Hf3MoZr2C2N4 [Amm2, #38] by HSE06 -> computed band gap E_g 0.00 eV
ordered BBr0.5I2.5 [Pm, #6], at 2 GPa by HSE06+D3 -> maximum first-shell Br–neighbour separation r_max 1.891 Å, (V − V_0)/V_0 -22.72 %
CsRbGeCl4 [I4mm, #107], +2% uniaxial strain along [110], other dimensions held by PBEsol -> E(ε) − E(0) 1.294 meV atom⁻¹, uniaxial normal stress (compression negative) 0.635 GPa
ZrTa2N [P4/nmm] by PBEsol -> V/N 15.1 Å³ per atom
Ru3As2 [P-3m1] by r2SCAN -> ΔE_f -0.13 eV/atom
Fe6BGe2 [P-62m] by r2SCAN-L (remark: doubtful: it includes the strain energy of another functional's geometry) -> ΔE_f -0.13 eV/atom
Mg5S4Se [C2/m] by PBEsol -> bulk modulus B_0 75 GPa
VZrTa2Ge2 [I4mm, #107] by r2SCAN -> V/N 17.5 Å³ per atom
ordered Zr0.25Ti0.75Te2 [R-3m, #166] by OFR2 (remark: doubtful: it includes the strain energy of another functional's geometry) -> ΔE_f -0.81 eV/atom
CsRbSn2O3 [R-3m, #166], at 6 GPa by GW (G0W0@HSE06) -> computed band gap E_g 1.74 eV
K3Ag3AsP [R3m, #160] by r2SCAN+D4 -> conduction-band effective mass 0.29 mₑ
ScNiZn4 [P-6m2, #187] by MACE-MPA-0 (machine-learned potential) -> V/N 15.1 Å³ per atom